Computed values

formula; case; theory; remark; std. dev. over samples of E_f at the most stable site, charge +1 [eV]; standard deviation of the per-sample minimum formation energy over sites for q = -1 (non-hydride configurations excluded at q = -1) [eV]
hydrogen interstitial (H_i) in a-In-Ga-Sn-O with In:Ga:Sn = 4:1:1; E_F = E_CBM, μ = ½E(H2); HSE06 (relaxed in HSE06); "a learned potential made the glass; not checked against measurements"; 0.10; 0.19